Simulation summary

With PBEsol, we obtain for Rh$_3$V (space group #194) a density of states within about 0.2 eV of the Fermi level of 0.598 states/eV per atom.
With PBEsol, we obtain for Ti6CdSn (space group Pmm2) (on the lattice of Ti6InSn) a density of states within about 0.2 eV of the Fermi level of 0.983 states/eV per atom.
Calculations on Ni3PdSn3 (space group Cm) with r²SCAN yield a density of states within about 0.2 eV of the Fermi level of 0.586 states/eV per atom.
Calculations on BaLaFeTaO6 (space group I-4) (-2.4% uniaxial strain along [100]) with r²SCAN (remark: doubtful: the cells may be in different spin or electronic states, so their differences needn't come from the stated change) yield a density of states within about 0.2 eV of the Fermi level of 0.137 states/eV per atom and a largest spin moment on one atom of 3.499 μB.
With r²SCAN, we obtain for Zr2Ti2MoC4 (space group Cm) (-3% biaxial strain in the (001) plane) a density of states within about 0.2 eV of the Fermi level of 0.419 states/eV per atom, an energy relative to the unstrained cell of 36.27 meV/atom and a mean in-plane stress, positive in tension of -16.06 GPa.
Calculations on Ni$_3$Mn$_2$ (space group #166) (ε$_{biax}$ = -2.4% in the (10$\bar{1}$0) plane) with SOGGA11 (remark: doubtful) yield a density of states within about 0.2 eV of the Fermi level of 1.671 states/eV per atom and a largest spin moment on one atom of 0.391 μB.
With HSE06, we obtain for ZnPd$_2$Y (space group #51) a density of states within about 0.2 eV of the Fermi level of 0.385 states/eV per atom.
With r²SCAN, we obtain for PtRhCr$_2$ (space group #65) (remark: not the ground state; doubtful) a density of states within about 0.2 eV of the Fermi level of 1.090 states/eV per atom, a mean Fermi velocity of 3.108 10⁵ m/s, a shear modulus (Hill average) of 167.3 GPa, a Young's modulus (Hill average) of 421.2 GPa, a Poisson's ratio (Hill average) of 0.259 and a longitudinal speed of sound in a polycrystal of 6.316 km/s.
With BLYP, we obtain for InCuHf (space group #189) (ε$_{biax}$ = +0.5% in the (0001) plane) a density of states within about 0.2 eV of the Fermi level of 0.441 states/eV per atom, an energy relative to the unstrained cell of 0.468 meV/atom and a mean in-plane stress, positive in tension of 0.596 GPa.
Calculations on In$_2$Cu$_2$Pd$_3$ (space group #166) (ε$_{biax}$ = +0.5% in the (0001) plane) with HSE06 yield a density of states within about 0.2 eV of the Fermi level of 0.289 states/eV per atom, an energy relative to the unstrained cell of 0.599 meV/atom and a mean in-plane stress, positive in tension of 1.249 GPa.
Calculations on Fe3CoPtNi (space group P4mm) with AM05 yield a density of states within about 0.2 eV of the Fermi level of 0.992 states/eV per atom, a spin polarisation near the Fermi level of -64.65 % and a largest spin moment on one atom of 2.742 μB.
Calculations on Mo2Al3 (space group I4/mmm) (+2.4% biaxial strain in the (001) plane) with LDA yield a density of states within about 0.2 eV of the Fermi level of 0.521 states/eV per atom.